r2SCAN meta-GGA gives LaNi3Ag2 (space group Cmmm) a volume per atom of 16.7 A^3/atom.

RPA@r2SCAN predicts that rhombohedral MoTa₂N₃ (space group R32, No. 155) has a formation energy per atom of -0.94 eV per atom.

DFT-LDA predicts that rhombohedral IrLiSe₂ (space group R-3m, No. 166) (+3% biaxial strain in the (11-20) plane, other dimensions held) has a strain-induced change in total energy of 12.91 meV atom⁻¹ and an avg. in-plane stress (+ = tension) of 3.678 GPa.

HSE06 hybrid DFT gives LaAgGa2Al (space group I-4m2) an elastic stiffness constant C33 of 149.7 GPa, an elastic stiffness constant C44 of 66.14 GPa, a ν_VRH of 0.229, a speed of sound (longitudinal, polycrystalline) of 4.775 km/s, a polycrystalline transverse sound velocity of 2.830 km/s and an elastic Debye temperature θD of 340.4 K.